Formula  Space group  Case  Method  Remark  Result
Pd7Cd  Fm-3m  -  GFN1-xTB (tight binding)  -  volume per atom 15.9 Å3/atom
orthorhombic Nb-W compound Nb11W  Immm  -  r2SCAN+SOC  -  mean density of states in a window of roughly ±0.4 eV centred on EF 1.275 states/eV per atom
monoclinic BiSbSc2Se6  Cm  +1.5% shear deformation between [001] and [010]  r2SCAN+D3(BJ)  -  effective mass of electrons 0.63 m_e
γ-MoC  P-6m2  +1.5% biaxial strain in the (0001) plane  DFT-r2SCAN  -  volume per atom 10.6 Å3/atom
In2GeS5  P1  -  PBEsol+D3  -  reciprocal of the direction-averaged inverse hole effective mass 0.853 m_e
InAlBP3  Imm2  -  rSCAN  -  effective mass of electrons 0.37 m_e
tetragonal GeO8SiTi2  I-4m2  -  DSH  -  theoretical energy band gap 5.29 eV
monoclinic Ga4In2SeTe5  Cm  (010) biaxial strain, ε = -3%  r2SCAN+D3(BJ)  -  volume per atom 29.8 Å3/atom
monoclinic barium indium germanide (Ba3In2Ge4)  C2/m  -  PET-OMAD-S (machine-learned potential)  -  Hill shear modulus 24.58 GPa; Young's modulus (Voigt–Reuss–Hill average) 61.12 GPa; ν (Hill average) 0.243; isotropic aggregate VP 3.453 km/s; transverse acoustic velocity vT in polycrystalline form 2.012 km/s; Debye temperature ΘD from the average sound velocity 218.0 K
tetragonal cobalt aluminum germanide (CoAlGe)  P42/mmc  -  MACE-MPA-0 (machine-learned potential)  -  energy relative to the ordered P4/nmm structure -33.06 meV atom⁻¹
cubic beryllium cadmium mercury sulfide (Be6CdHgS8)  F-43m  -  DFT-r2SCAN  -  ΔEf -0.94 eV atom⁻¹
orthorhombic strontium lead hafnium oxide (SrPbHf2O6)  Pmma  Pmma chemical order, 67% hetero-pairs  DFT (LDA)  doubtful: it includes the strain energy of another functional's geometry  ΔEf -3.43 eV atom⁻¹
Bi2Ge2O7  Fd-3m  -  DFT-HSE06  -  volume per atom 11.8 Å3/atom
Sc5PdSi4  P4/mmm  -  WC  -  theoretical energy band gap 0.00 eV
tetragonal potassium nickel chloride (K2NiCl4)  I4/mmm  -  AM05  -  mean density of states in a window of roughly ±0.2 eV centred on EF 0.271 states/eV per atom; spin polarization near the Fermi level 15.37 %; largest atomic spin magnetic moment 0.337 Bohr magnetons
trigonal MgSe4Te2Zn5  P31m  -  DFT-PBEsol  -  effective mass of electrons 0.12 m_e